Within LDA, orthorhombic AgNi (Pmma, No. 51) (ferromagnetic) is found to have a density of states within about 0.4 eV of the Fermi level of 1.488 states/eV per atom, a spin polarisation near the Fermi level of -36.26 % and a largest spin moment on one atom of 0.286 μB.
Within PBEsol, ScPd4ZnGa2 (I-4m2) is found to have a density of states within about 0.4 eV of the Fermi level of 0.350 states/eV per atom and an energy relative to the P4/mmm order with 100% unlike pairs of -10.48 meV/atom.
trigonal Sn2VHfS8 (P3m1, No. 156) (+1% biaxial strain parallel to (0001)) was studied in rev-vdW-DF2, where its density of states within about 0.4 eV of the Fermi level equals 0.264 states/eV per atom, its spin polarisation near the Fermi level equals 77.93 %, its largest spin moment on one atom equals 1.213 μB, its energy relative to the unstrained cell equals 1.914 meV/atom and its mean in-plane stress, positive in tension equals 1.383 GPa.
cubic Cu3SrO4 (Pm-3n, No. 223) was studied in r2SCAN, where its density of states within about 0.4 eV of the Fermi level equals 0.409 states/eV per atom.